First-principles data

1. ordered NiSe0.5S0.5 in P-6m2, no. 187, (11-20) facet, thickness t = 3.6 Å: CHGNet 0.3.0 (machine-learned potential) E_surf 0.0 J m⁻²
2. Ti2GaSi in Pmc21, (010) surface, 5.1 Å film: PBE E_surf 2.0 J m⁻²
3. MgCd2ZnS4 in Cm, (010) surface, 8.0 Å film: PBEsol E_surf 0.4 J m⁻²
4. FeCoB (iron cobalt boride) in Fmmm, no. 69, (110) facet, thickness t = 7.1 Å: LDA (VWN) (remark: doubtful: it includes the strain energy of another functional's geometry) E_surf 3.3 J m⁻²
5. B11 TiAg in P4/nmm, (110) surface, 8.1 Å film: WC (remark: doubtful: it includes the strain energy of another functional's geometry) E_surf 1.8 J m⁻²
6. TiVO4 (titanium vanadium oxide) in Cmmm, no. 65, (010) facet, thickness t = 9.9 Å: PBE E_surf 0.4 J m⁻²
7. HfC in P63mc, (11-20) surface, 9.5 Å film: MACE-MPA-0+D3(BJ) (machine-learned potential) E_surf 2.4 J m⁻² [lab value: HfC (phase not stated): mean surface energy = 2.13 J/m² (1723 K, multiphase equilibrium)]
8. Al3As2P in P3m1, no. 156, (11-20) facet, thickness t = 8.0 Å: optB88-vdW (remark: doubtful: it includes the strain energy of another functional's geometry) E_surf 0.9 J m⁻²
9. NiCu5 intermetallic in Cmmm, no. 65, (010) facet, thickness t = 21.2 Å: optB88-vdW (remark: doubtful: it includes the strain energy of another functional's geometry) E_surf 1.8 J m⁻²
10. CoGeNiSi in P21, no. 4, (100) facet, thickness t = 13.7 Å: PBEsol (remark: doubtful: it includes the strain energy of another functional's geometry) E_surf 1.5 J m⁻²
11. PtSeTe in P3m1, (11-20) surface, 3.9 Å film: PBEsol E_surf 0.7 J m⁻²
12. FeSi-type RuSi in P213, no. 198, (001) facet, thickness t = 4.7 Å: LDA (remark: doubtful: it includes the strain energy of another functional's geometry) E_surf 2.4 J m⁻²